Q: What does PBE give for MgZnO2 in P-4m2?
A: The volume per atom is 12 Å³/atom.